[r²SCAN] LiAgV2O4F4 (P2/c): K_0 = 65 GPa
[r²SCAN] Pt2CuZn (I4/mmm): K_0 = 205 GPa
[r²SCAN] Y3Ni2In4 (P-6): K_0 = 82 GPa
[r²SCAN] MgCd3O4 (Cmmm): K_0 = 151 GPa
[r²SCAN] BaPdScS3 (Cmcm): K_0 = 64 GPa
[r2SCAN+U] Fe3O2F4 (C2/m): K_0 = 141 GPa
[r²SCAN] HfNb6Mo2 (C2/m): K_0 = 179 GPa
[r2SCAN+U] Mg2Ti4O9 (P-3c1): K_0 = 192 GPa
[r²SCAN] Y3ScMg6 (P21/m): K_0 = 44 GPa
[r2SCAN+rVV10] Pt2Te3 (R-3m): K_0 = 63 GPa
[r²SCAN] Nb6InAl (Pm-3): K_0 = 163 GPa
[r²SCAN] Y3P2Se (P-3m1): K_0 = 87 GPa
[r²SCAN] MgAu3Zn4 (Immm): K_0 = 106 GPa
[r²SCAN] Sr2AuGe2 (C2/m): K_0 = 47 GPa
[r²SCAN] Cu7Al3 (C2/m): K_0 = 148 GPa
[r²SCAN] V2CrGa (Ama2): K_0 = 116 GPa